{"formula": "the reaction SiH2Br* → SiHBr* + H* on Mo/Si-terminated tetragonal MoSi2(110)", "xc": "rev-vdW-DF2", "remark": "a lower path, on which other bonds change too, may exist; further bonds break past the saddle", "transition-state Si–H bond length for the bond being broken [Å]": 2.50, "rigid-slab imaginary frequency at the first-order saddle point, given as a positive number [cm-1]": 92, "net Bader charge of the adsorbate at the transition state [e]": -0.71, "ZPE correction to the forward barrier [eV]": -0.07}
{"formula": "bond-breaking step that turns adsorbed SiHN(CH3)2 into adsorbed SiN(CH3)2 plus hydrogen adatom on Ni/Si-terminated NiSi(111)", "xc": "rev-vdW-DF2", "transition-state Si–H bond length for the bond being broken [Å]": 2.09, "rigid-slab imaginary frequency at the first-order saddle point, given as a positive number [cm-1]": 292, "net Bader charge of the adsorbate at the transition state [e]": -0.36, "ZPE correction to the forward barrier [eV]": -0.08}
{"formula": "the reaction SiH(CH3)3* → Si(CH3)3* + H* on Ru(0001)", "xc": "rev-vdW-DF2", "remark": "it probably has a faster way to split; the saddle is mainly another motion than the bond's breaking", "transition-state Si–H bond length for the bond being broken [Å]": 1.50, "rigid-slab imaginary frequency at the first-order saddle point, given as a positive number [cm-1]": 147, "net Bader charge of the adsorbate at the transition state [e]": -0.02, "ZPE correction to the forward barrier [eV]": -0.01}
{"formula": "bond-breaking step SiH4* → SiH3* + H* on oxygen-precovered molybdenum (110), 8.0 O nm⁻²", "case": "periodic surface cell of 1.12 square nanometres", "xc": "rev-vdW-DF2", "remark": "the layer rearranges into a higher form than its reference, and a lower one may exist", "transition-state Si–H bond length for the bond being broken [Å]": 1.92, "rigid-slab imaginary frequency at the first-order saddle point, given as a positive number [cm-1]": 254, "net Bader charge of the adsorbate at the transition state [e]": -0.61, "ZPE correction to the forward barrier [eV]": -0.03}
{"formula": "SiH2Cl(ads) → SiHCl(ads) + H(ads) on Si-terminated RhSi(011) (MnP type, axes b < a < c)", "xc": "rev-vdW-DF2", "transition-state Si–H bond length for the bond being broken [Å]": 2.38, "rigid-slab imaginary frequency at the first-order saddle point, given as a positive number [cm-1]": 398, "net Bader charge of the adsorbate at the transition state [e]": 0.32, "ZPE correction to the forward barrier [eV]": -0.07}